Calculated properties

## amorphous mixed oxide of indium, gallium and zinc in the atomic proportions 3:2:1, O atom (bonded to 3 In and 1 Ga; 2.60 Å from the defect) at interstitial H (charge -1; as H on metal; nearest metals In at 1.8 Å, In at 1.9 Å, In at 2.7 Å, In at 3.0 Å and Zn at 3.2 Å)
r2SCAN results
remark: such values missed their lab check; a learned potential made the glass; usually not the lowest form at this charge
¹⁷O quadrupole coupling C_Q (eQV_zz/h): 4.44 MHz
ηQ: 0.50

## bare cubic TaN(100), distorted, intact adsorbed EtCOOH, coverage 0.65 per nm²
r²SCAN on r²SCAN+rVV10 geometries results
remark: the thin slab distorts; the surface is metastable, as it has a lower form; at best metastable, as a reacted form is lower
work function Φ of the adsorbate/substrate system: 3.01 eV

## M-phase (P21/c) Hf0.5Zr0.5O2 (-111) film with 6 layers of metal ions and vacuum on both sides, Hf and Zr in alternate planes, with 2 H2O taken up on each face, doped with 2 N for O and 1 O vacancy per 44 Å² cell, dopants in the outermost cation layer at the face with the higher vacuum level before doping
PBEsol on r²SCAN+rVV10 geometries results
remark: the same calculation in r2SCAN+rVV10 missed its lab check
E_seg relative to the film center (negative favors segregation): -1.806 eV per N

## antipolar orthorhombic (Pbca) Hf0.5Zr0.5O2 with N on 1.56% of the anion sites and F on 1.56% of the anion sites, stress-free, one quasi-random Hf16Zr16O62NF cell
r²SCAN+rVV10 results
effective coordination number of fluorine: 3.0
mean bond length around F: 2.251 Å
effective coordination number of nitrogen: 4.0
mean bond length around N: 2.112 Å